Calculated properties

crystal & symmetry & theory & remark & formation energy from the elements [eV/atom] \\
\hline
TiNbO$_{4}$ & Pmn2$_{1}$ & GGA-PBE & - & -2.8 \\
MnGaTe2I & P2/m & GGA-PBE & doubtful: it includes the strain energy of another functional's geometry & -0.1 \\
ZrMo$_{3}$C$_{2}$N$_{2}$ & P-3m1 & r2SCAN meta-GGA & - & -0.3 \\
Co$_{2}$NBr & P3m1 & GGA-PBEsol & doubtful & 0.1 \\
NiSi$_{3}$P$_{4}$ & I-42m & GGA-PBE & doubtful: it includes the strain energy of another functional's geometry & -0.3 \\
KBi$_{2}$ & Fd-3m & r2SCAN meta-GGA & - & -0.3 \\
BiSb$_{3}$Te$_{6}$ & Cm & MACE-MPA-0+D3(BJ) (machine-learned potential) & - & -0.2 \\
Mg$_{2}$Cd$_{4}$ZnSe$_{7}$ & R3m & PET-OMAD-S (machine-learned potential) & - & -0.8 \\